{"compound": "AuIn", "system": "(001) film, about 13 Å thick", "method": "PBEsol", "computed band gap [eV]": 0.00}
{"compound": "orthorhombic La₈N₂P₄BiSb", "space_group": "No. 38", "method": "r2SCAN", "computed band gap [eV]": 0.00}
{"compound": "trigonal Ga₆P₅As", "space_group": "No. 157", "method": "HSE06", "computed band gap [eV]": 1.99}
{"compound": "InGa2AlO6", "space_group": "C2/c", "method": "sX-LDA", "computed band gap [eV]": 3.69}
{"compound": "rhombohedral Cu₄C₄N₄Se₃S", "space_group": "No. 160", "method": "HISS+SOC", "computed band gap [eV]": 3.61}
{"compound": "IrCo2Al4", "space_group": "Cmmm", "method": "PBEsol", "computed band gap [eV]": 0.00}
{"compound": "Ru2CoNi2Al5", "space_group": "P4mm", "system": "(110) surface, 6.2 Å film", "method": "HSEsol", "computed band gap [eV]": 0.00}
{"compound": "rhombohedral La₄ZnAl₂", "space_group": "No. 166", "method": "HISS", "computed band gap [eV]": 0.00}
{"compound": "hexagonal Ta₃NbC₂N₂(11-20) surface", "space_group": "No. 187", "system": "6.0 Å film", "method": "PBEsol", "computed band gap [eV]": 0.00}
{"compound": "trigonal TaVN(11-20) surface", "space_group": "No. 156", "system": "4.5 Å film", "method": "PBEsol", "computed band gap [eV]": 0.00}
{"compound": "rhombohedral InAl₄As₄Sb", "space_group": "No. 160", "method": "LDA", "computed band gap [eV]": 0.48}
{"compound": "tetragonal Na₂CdSiSe₄(100) surface", "space_group": "No. 82", "system": "13.4 Å film", "method": "PBEsol", "computed band gap [eV]": 1.93}
{"compound": "rhombohedral MgCd₄Se₂Te₃(11-20) surface", "space_group": "No. 160", "system": "6.7 Å film", "method": "HSE03", "computed band gap [eV]": 2.20}
{"compound": "tetragonal Pb₂HfRuO₆", "space_group": "No. 87", "method": "TM", "computed band gap [eV]": 0.00}
{"compound": "monoclinic Y₅ScN₆", "space_group": "No. 12", "method": "M05", "computed band gap [eV]": 1.77}
{"compound": "orthorhombic Sc₂Se(100) surface", "space_group": "No. 62", "system": "7.2 Å film", "method": "r²SCAN+D3(BJ)-ATM", "computed band gap [eV]": 0.00}